Calculated properties

Formula & Symmetry & Case & Method & Calculated band gap [eV] & lab value \\
\hline
alpha-SnO & P4/nmm & biaxially strained by -1.5% in the (001) plane & PBE+D3(BJ) & 0.00 & unstrained SnO (P4/nmm): band gap = 0.7 eV (indirect, approximate) \\